With r²SCAN+rVV10 + harmonic transition-state theory on rescaled r²SCAN geometries and vibrations, we obtain for diffusion of interstitial Ar in ZrN [Fm3̄m] (at rest Ar takes a site of N and pushes that atom out) (remark: not checked against measurements; the small cell strains the interstitial, raising its energy; the small cell strains the saddle, raising its energy; one saddle of the network is mostly a move of host atoms, with an assumed prefactor; most of the impurity would be trapped at vacancies, so a measured diffusivity would be lower) a log10 of the diffusion coefficient in m²/s at 100 °C of -30.2, a log10 of the diffusion coefficient in m²/s at 400 °C of -19.9, a log10 of the diffusion coefficient in m²/s at 800 °C of -15.1, an effective activation energy of diffusivity, −k_B d(ln D)/d(1/T), at 400 °C of 1.71 eV and a log10 D_0 (D_0 in m²/s, T = 400 °C) of -7.1.